Formula; Space group; Method; Result
Zr2TaC2; C2/c, #15; r2SCAN; bulk modulus B 190 GPa
tetragonal copper indium sulfide (103) with a cubic rubidium selenide (111) overlayer, lattice match 2; -; r²SCAN+rVV10 with HSE06 band edges; "barrier height for holes going from Rb2Se to CuInS2 0.162 eV; barrier height for electrons going from CuInS2 to Rb2Se 1.60 eV"
P63/mmc Zr(10-10) on C2/m ZnV2O6(001); -; r²SCAN+rVV10; "shortest interatomic distance across the interface 2.02 Å; interface dipole potential step ΔV -0.820 eV"
Fm-3m Cu(111) on Pnma Mg2SiO4(100); -; r²SCAN+rVV10; "shortest interatomic distance across the interface 2.28 Å; interface dipole potential step ΔV 1.62 eV"